crystal; symmetry; system; theory; remark; result
Fe4MoV5; P4/mmm; -; DFT-PBEsol; -; "density of electronic states g(E) within roughly 0.2 eV on either side of the Fermi level 1.101 states/eV per atom; spin polarization P close to the Fermi level 49.15 %; shear modulus (VRH average) 77.41 GPa; isotropic Young's modulus in the Voigt–Reuss–Hill (VRH) scheme 209.2 GPa; elastic stiffness c11 349.1 GPa; elastic stiffness c12 197.0 GPa"
Zn4LaMg8; I4/mmm; -; HSE12s; doubtful; density of electronic states g(E) within roughly 0.4 eV on either side of the Fermi level 0.300 states/eV per atom
ordered Hf0.2Ti0.8C; R-3m; neutral carbon vacancy defect (Vac_C) (site 1 of 3), 40-site supercell, all Δμ = 0 relative to the elemental phases; DFT-PBEsol; -; defect formation enthalpy ΔHf 1.10 eV
CuO; P42/mmc; phosphorus substitutional on oxygen (P_O), 25% P substitution; MS-B86bl; -; density of electronic states g(E) within roughly 0.4 eV on either side of the Fermi level 0.318 states/eV per atom
Zn2HgTe3; C2; silver substitutional on mercury (Ag_Hg), substituted fraction x = 1/4; DFT-HSE06; doubtful: it includes the strain energy of another functional's geometry; substitution energy E_sub 0.68 eV
Zn4Sr2Ba; Immm; (100)-oriented surface, film thickness 4.4 Å; r2SCAN+SOC; -; density of electronic states g(E) within roughly 0.2 eV on either side of the Fermi level 0.965 states/eV per atom
Zr2HfN; C2/m; -; optB88-vdW; -; density of electronic states g(E) within roughly 0.4 eV on either side of the Fermi level 0.621 states/eV per atom
K5H3F2; C2/m; (010)-oriented surface, film thickness 5.8 Å; DFT-HSE06; -; calculated minimum direct energy gap 3.399 eV
ordered Al0.625In0.125Ga0.25Sb0.5As0.5; P1; -; DFT-HSE06; -; enthalpy of mixing ΔH_mix from the Cm end members Al5Ga3Sb4As4 and Al5In3Sb4As4 5.286 meV per atom
Sn2AgYS4; P2/m; -; DFT-PBEsol; -; compression modulus 70 GPa
Y8Ca; I4/mmm; -; DFT-PBEsol; -; "density of electronic states g(E) within roughly 0.2 eV on either side of the Fermi level 1.608 states/eV per atom; shear modulus (VRH average) 21.62 GPa; isotropic Young's modulus in the Voigt–Reuss–Hill (VRH) scheme 54.47 GPa; elastic stiffness c11 70.21 GPa; elastic stiffness c12 12.98 GPa; elastic stiffness c13 29.72 GPa"
Bi2HgRb2Cs2; R-3m; tin substitutional on bismuth (Sn_Bi), substituted fraction x = 1/8; DD-r2SCANH; doubtful; "calculated widest band gap in the vicinity of the Fermi level 1.073 eV; calculated occupied-unoccupied gap 1.073 eV"
AlW2Ge3; Amm2; -; r2SCAN+SOC; -; average volume per atom 15.0 Å3/atom
InCd2CuS4; Fmm2; -; DFT-HSE06; -; 50th-percentile optical transition energy 6.277 eV
Sn4Co; Ccce; -; MACE-MPA-0 (machine-learned potential); -; heat of formation -0.05 eV atom⁻¹
Hf2CoAl8; Cmmm; In substituting for Al (site 1 of 3), 1 in 24; DFT-r2SCAN; -; substitution energy E_sub 0.72 eV